Computed values

pyridine adsorbed on GaN(10-10), with one F on each top Ga and one H on each top N, coverage 1.01 per nm², intact by r2SCAN+rVV10 (remark: not checked against measurements) → binding energy to the surface (negative if bound) -0.76 eV
O-vacancy defect in a-Al-Sn-Zn-O of metal composition Al:Sn:Zn = 1:2:4 (atomic) by DD-PBE0 (remark: a learned potential made the glass; leaves out levels buried in the valence band) → scatter (standard deviation) over sites of the occupied Kohn-Sham defect level, q = 0 0.28 eV